| Formula | Space group | Theory | Bulk elastic modulus [GPa] |
|---|---|---|---|
| Ru5ZnAl6 | Immm | DFT-r2SCAN | 197 |